Simulation summary

Task: estimate the GGA-PBEsol result for WGe2 [I4/mmm] (+2% biaxial strain in the (001) plane, other dimensions held).
Answer: calculated Eg 0.00 eV

Task: estimate the HISS result for Ca2Os2Ge2C [C2/m] (remark: without LO-TO splitting).
Answer: top zone-centre optical mode 924 cm-1

Q: What does SCAN+rVV10 give for BiSeO [I4/mmm] (+2% uniaxial strain along [001])?
A: The calculated Eg is 0.58 eV.

Task: estimate the PET-OMat-S (machine-learned potential) result for BaPb2S3 [P-3m1] (remark: without LO-TO splitting).
Answer: top zone-centre optical mode 230 cm-1

Q: What does r²SCAN give for IrAg2Cu3 [P2/m] (remark: without LO-TO splitting)?
A: The top zone-centre optical mode is 232 cm-1.

Task: estimate the r²SCAN result for TiO2 [Pna21] (-1% uniaxial strain along [010]).
Answer: mean high-frequency relative permittivity 2.985 and zero-frequency electronic refractive index (directional average) 1.728
In the lab, unstrained TiO2 (phase not stated) shows a refractive index of 2.7. In the lab, unstrained TiO2 (rutile, P42/mnm) shows an electronic permittivity of 7 (single crystal, direction not clearly stated).

Task: estimate the SevenNet-l3i5 (machine-learned potential) result for ordered CdS0.8Se0.2 [R3m] (remark: without LO-TO splitting).
Answer: top zone-centre optical mode 270 cm-1

Task: estimate the r²SCAN result for K3TeF [Pm-3m].
Answer: Γ-point frequency of the computational cell's topmost phonon branch 220.9 cm-1

Task: estimate the GGA-PBEsol result for AlB2N3 [P3m1] (at 5 GPa) (remark: without LO-TO splitting).
Answer: top zone-centre optical mode 1178 cm-1

Task: estimate the SG4 result for Rb2SeBr4 [I4/mmm] (-1% biaxial strain in the (110) plane).
Answer: static relative permittivity 7.0

Q: What does optB88-vdW give for ordered RbAu3Si0.5Ge0.5 [R3m]?
A: The volume per atom is 24.4 Å³/atom.

Q: What does rVV10 give for AgAuS [P21/m] (-2% biaxial strain in the (100) plane) (remark: without LO-TO splitting)?
A: The top zone-centre optical mode is 292 cm-1.

Q: What does GGA-PBEsol give for Mg5NbO6 [C2/m] (remark: doubtful: a missing or small moment may come from starting with too little spin, or none)?
A: The K0 is 159 GPa.

Q: What does r²SCAN give for BaCuInSn2 [Imm2] (on the lattice of BaPtInSn2)?
A: The ρ(300 K) is 28.4 μΩ cm.

Task: estimate the GGA-PBEsol result for LiAlS2 [R-3m].
Answer: electron effective mass 0.50 mₑ

Q: What does vdW-DF3-opt2 give for ordered Mo0.5W0.5Te2 [Pmm2]?
A: The volume per atom is 28.0 Å³/atom.